orthorhombic MgZnO2 (space group Cmmm), (100) facet, 11.6 Å thick film | r2SCAN meta-GGA | work function: 6.04 eV
orthorhombic ZrTi3Si8 (space group Amm2), neutral V_Ti defect (site 2 of 2), calculated in a cell of 36 atoms | r2SCAN meta-GGA | density of states within about 0.4 eV of the Fermi level: 0.244 states/eV per atom
Ga3Sn, thin film exposing the (010) face, thickness ≈ 8 Å, indices referred to the ordered cell | DFT (PBE) | work function: 4.25 eV
InGaSb2, thin film exposing the (11-20) face, ~9 Å thick, outermost Sb replaced by As | HSE06@PBE | calculated smallest direct gap: 1.574 eV
triclinic SiGe (space group P1), Mg_Si defect (site 3 of 4), site fraction 1/16 | DFT (PBE) | substitution energy: 1.48 eV
orthorhombic TiNbSi4 (space group F222) | DFT (PBE) (remark: doubtful: it includes the strain energy of another functional's geometry) | formation energy: -0.55 eV/atom
alpha-quartz germanium oxide, (0001) facet, 7.5 Å thick film | HSE06@PBE | calculated smallest direct gap: 4.849 eV [experimental value: bulk GeO2 (hexagonal, quartz type, P3121): band gap 6.6 eV]
rocksalt cadmium(II) sulfide (space group Fm-3m), neutral Cd_i defect, 32-atom supercell, S-rich conditions | r2SCAN meta-GGA | formation energy: 4.17 eV
hexagonal Pb2CGe (space group P63mc) | DFT (PBEsol) | calculated band gap: 0.00 eV
LiNbO3-type lithium tantalate, Zr_Ta defect, site fraction 1/8 | DFT (PBEsol) | calculated widest gap near the Fermi level: 3.610 eV | calculated gap between filled and empty levels: 0.000 eV [experimental value: undoped LiTaO3 (R3c): band gap 4.7 eV]
trigonal MgZn3S4 (space group P3m1), (11-20) facet, 5.7 Å thick film | HSE06@PBE | ionization potential: 7.01 eV
CoNiSi (space group Pnma), (100) surface, 9.8 Å film | DFT (PBE) | surface energy: 2.28 J/m2
monoclinic MgPb (space group C2/m), (100) facet, 16.4 Å thick film | EAM (force field) | surface energy: 0.42 J/m2
rhombohedral NbW4 (space group R-3m) | DFT (PBE) | volume: 16.5 Å³/atom
monoclinic Sn2Si3GeN8 (space group Pm), neutral V_N defect (site 3 of 8), calculated in a cell of 28 atoms | AM05 (remark: doubtful) | net spin moment of the cell: 0.499 μB | largest spin moment on one atom: 0.116 μB
tetragonal TiVFe2 (space group P4/mmm), Sc_Ti defect, 25% Sc doping, +1% biaxial strain in the (001) plane | DFT (PBEsol) | lattice constant a: 2.893 Å | lattice constant c: 5.807 Å | mean distance from the doped site to its 8 nearest neighbours: 2.588 Å | change in volume per atom: 1.226 %